First-principles data

1. Bi4MnS7 (P-3m1, trigonal): DFT-HSE06 calculated band gap 1.39 eV
2. Sb2TeSe2 (P-3m1, trigonal): G0W0 with spin-orbit coupling calculated band gap 0.70 eV